Calculated properties

crystal, space group, method, result
CrRu6Al5, No. 65, r²SCAN, imaginary part of the interband dielectric function at 3 eV 16; imaginary part of the interband dielectric function at 5 eV 7.4
MnCu4, No. 87, r²SCAN, imaginary part of the interband dielectric function at 0.5 eV 7.9; imaginary part of the interband dielectric function at 0.75 eV 5.7; imaginary part of the interband dielectric function at 1 eV 8.2; imaginary part of the interband dielectric function at 1.25 eV 13; imaginary part of the interband dielectric function at 1.5 eV 16; imaginary part of the interband dielectric function at 2 eV 15
IrO2F, No. 9, r²SCAN, imaginary part of the interband dielectric function at 0.5 eV 89; imaginary part of the interband dielectric function at 0.75 eV 53; imaginary part of the interband dielectric function at 1 eV 26; imaginary part of the interband dielectric function at 1.25 eV 18; imaginary part of the interband dielectric function at 1.5 eV 8.0; imaginary part of the interband dielectric function at 2 eV 2.3
TiRhCuZn, No. 216, r²SCAN, imaginary part of the interband dielectric function at 0.5 eV 83; imaginary part of the interband dielectric function at 0.75 eV 37; imaginary part of the interband dielectric function at 1 eV 18; imaginary part of the interband dielectric function at 1.25 eV 12; imaginary part of the interband dielectric function at 1.5 eV 26; imaginary part of the interband dielectric function at 2 eV 23
InAlSn, No. 216, r²SCAN, imaginary part of the interband dielectric function at 0.5 eV 384; imaginary part of the interband dielectric function at 0.75 eV 123; imaginary part of the interband dielectric function at 1 eV 58; imaginary part of the interband dielectric function at 1.25 eV 34; imaginary part of the interband dielectric function at 1.5 eV 28; imaginary part of the interband dielectric function at 2 eV 11
Ca2PtAu, No. 11, r²SCAN, imaginary part of the interband dielectric function at 0.5 eV 10; imaginary part of the interband dielectric function at 0.75 eV 7.8; imaginary part of the interband dielectric function at 1 eV 12; imaginary part of the interband dielectric function at 1.25 eV 8.2; imaginary part of the interband dielectric function at 1.5 eV 9.9; imaginary part of the interband dielectric function at 2 eV 15
Sr2IrCu3Sn4, No. 115, r²SCAN, imaginary part of the interband dielectric function at 3 eV 8.4; imaginary part of the interband dielectric function at 5 eV 7.1
Lu2PtSi, Amm2, r²SCAN, imaginary part of the interband dielectric function at 0.5 eV 37; imaginary part of the interband dielectric function at 0.75 eV 33; imaginary part of the interband dielectric function at 1 eV 34; imaginary part of the interband dielectric function at 1.25 eV 28; imaginary part of the interband dielectric function at 1.5 eV 23; imaginary part of the interband dielectric function at 2 eV 20
Ca2NiCu3Sn4, No. 115, r²SCAN, imaginary part of the interband dielectric function at 0.5 eV 63; imaginary part of the interband dielectric function at 0.75 eV 39; imaginary part of the interband dielectric function at 1 eV 20; imaginary part of the interband dielectric function at 1.25 eV 30; imaginary part of the interband dielectric function at 1.5 eV 18; imaginary part of the interband dielectric function at 2 eV 9.1
Rh2IrPt, R-3m, r²SCAN, imaginary part of the interband dielectric function at 3 eV 15; imaginary part of the interband dielectric function at 5 eV 4.4
NbGaAl2, No. 119, r²SCAN, imaginary part of the interband dielectric function at 0.5 eV 11; imaginary part of the interband dielectric function at 0.75 eV 11; imaginary part of the interband dielectric function at 1 eV 11; imaginary part of the interband dielectric function at 1.25 eV 12; imaginary part of the interband dielectric function at 1.5 eV 15; imaginary part of the interband dielectric function at 2 eV 25
ScMgZn11, C2/m, r²SCAN, imaginary part of the interband dielectric function at 0.5 eV 79; imaginary part of the interband dielectric function at 0.75 eV 63; imaginary part of the interband dielectric function at 1 eV 53; imaginary part of the interband dielectric function at 1.25 eV 35; imaginary part of the interband dielectric function at 1.5 eV 34; imaginary part of the interband dielectric function at 2 eV 41
Sc4GaSe2S, No. 10, r²SCAN, imaginary part of the interband dielectric function at 3 eV 7.0; imaginary part of the interband dielectric function at 5 eV 6.9
Mg6Pt2In, No. 71, r²SCAN, imaginary part of the interband dielectric function at 0.5 eV 135; imaginary part of the interband dielectric function at 0.75 eV 59; imaginary part of the interband dielectric function at 1 eV 49; imaginary part of the interband dielectric function at 1.25 eV 36; imaginary part of the interband dielectric function at 1.5 eV 28; imaginary part of the interband dielectric function at 2 eV 15
Ag8Se, No. 139, r²SCAN, imaginary part of the interband dielectric function at 0.5 eV 69; imaginary part of the interband dielectric function at 0.75 eV 50; imaginary part of the interband dielectric function at 1 eV 40; imaginary part of the interband dielectric function at 1.25 eV 32; imaginary part of the interband dielectric function at 1.5 eV 23; imaginary part of the interband dielectric function at 2 eV 17
Sr2Pd4In3, No. 64, r²SCAN, imaginary part of the interband dielectric function at 0.5 eV 108; imaginary part of the interband dielectric function at 0.75 eV 64; imaginary part of the interband dielectric function at 1 eV 37; imaginary part of the interband dielectric function at 1.25 eV 24; imaginary part of the interband dielectric function at 1.5 eV 16; imaginary part of the interband dielectric function at 2 eV 11
Ti6FeRu5, No. 71, r²SCAN, imaginary part of the interband dielectric function at 3 eV 27; imaginary part of the interband dielectric function at 5 eV 14
Y3HfRh4, No. 123, r²SCAN, imaginary part of the interband dielectric function at 0.5 eV 75; imaginary part of the interband dielectric function at 0.75 eV 37; imaginary part of the interband dielectric function at 1 eV 26; imaginary part of the interband dielectric function at 1.25 eV 20; imaginary part of the interband dielectric function at 1.5 eV 15; imaginary part of the interband dielectric function at 2 eV 9.1
Y3C2Sb, No. 194, r²SCAN, imaginary part of the interband dielectric function at 3 eV 6.5; imaginary part of the interband dielectric function at 5 eV 5.7
LaY5Au4, P4/mmm, r²SCAN, imaginary part of the interband dielectric function at 0.5 eV 71; imaginary part of the interband dielectric function at 0.75 eV 51; imaginary part of the interband dielectric function at 1 eV 41; imaginary part of the interband dielectric function at 1.25 eV 23; imaginary part of the interband dielectric function at 1.5 eV 15; imaginary part of the interband dielectric function at 2 eV 10
Ti2Ru3Ge, Cmmm, r²SCAN, imaginary part of the interband dielectric function at 3 eV 31; imaginary part of the interband dielectric function at 5 eV 14
cobalt triphosphide (CoP3), No. 204, r²SCAN, imaginary part of the interband dielectric function at 3 eV 22; imaginary part of the interband dielectric function at 5 eV 17
BaIr2Sn2, No. 139, r²SCAN, imaginary part of the interband dielectric function at 0.5 eV 15; imaginary part of the interband dielectric function at 0.75 eV 23; imaginary part of the interband dielectric function at 1 eV 22; imaginary part of the interband dielectric function at 1.25 eV 20; imaginary part of the interband dielectric function at 1.5 eV 24; imaginary part of the interband dielectric function at 2 eV 14
BaAu4In2Ga, R-3m, r²SCAN, imaginary part of the interband dielectric function at 0.5 eV 63; imaginary part of the interband dielectric function at 0.75 eV 56; imaginary part of the interband dielectric function at 1 eV 43; imaginary part of the interband dielectric function at 1.25 eV 34; imaginary part of the interband dielectric function at 1.5 eV 34; imaginary part of the interband dielectric function at 2 eV 25
MnFe3, No. 194, r²SCAN, imaginary part of the interband dielectric function at 0.5 eV 60; imaginary part of the interband dielectric function at 0.75 eV 57; imaginary part of the interband dielectric function at 1 eV 45; imaginary part of the interband dielectric function at 1.25 eV 35; imaginary part of the interband dielectric function at 1.5 eV 33; imaginary part of the interband dielectric function at 2 eV 33
MgRuZn6, No. 12, r²SCAN, imaginary part of the interband dielectric function at 0.5 eV 25; imaginary part of the interband dielectric function at 0.75 eV 22; imaginary part of the interband dielectric function at 1 eV 27; imaginary part of the interband dielectric function at 1.25 eV 34; imaginary part of the interband dielectric function at 1.5 eV 30; imaginary part of the interband dielectric function at 2 eV 29
MgWIr2, No. 123, r²SCAN, imaginary part of the interband dielectric function at 3 eV 18; imaginary part of the interband dielectric function at 5 eV 12
La4BiTe3, No. 166, r²SCAN+rVV10, imaginary part of the interband dielectric function at 0.5 eV 16; imaginary part of the interband dielectric function at 0.75 eV 4.0; imaginary part of the interband dielectric function at 1 eV 2.0; imaginary part of the interband dielectric function at 1.25 eV 1.9; imaginary part of the interband dielectric function at 1.5 eV 2.3; imaginary part of the interband dielectric function at 2 eV 5.4
Ca2In3Bi3, Pmmm, r²SCAN+rVV10, imaginary part of the interband dielectric function at 0.5 eV 129; imaginary part of the interband dielectric function at 0.75 eV 87; imaginary part of the interband dielectric function at 1 eV 53; imaginary part of the interband dielectric function at 1.25 eV 38; imaginary part of the interband dielectric function at 1.5 eV 27; imaginary part of the interband dielectric function at 2 eV 17
AgPt2Te3, P-3m1, r²SCAN, imaginary part of the interband dielectric function at 3 eV 15; imaginary part of the interband dielectric function at 5 eV 8.6
Ba2In2Sn, No. 12, r²SCAN, imaginary part of the interband dielectric function at 3 eV 11; imaginary part of the interband dielectric function at 5 eV 5.3
LiSr2Si3, No. 70, r²SCAN, imaginary part of the interband dielectric function at 0.5 eV 13; imaginary part of the interband dielectric function at 0.75 eV 9.3; imaginary part of the interband dielectric function at 1 eV 12; imaginary part of the interband dielectric function at 1.25 eV 16; imaginary part of the interband dielectric function at 1.5 eV 8.7; imaginary part of the interband dielectric function at 2 eV 9.6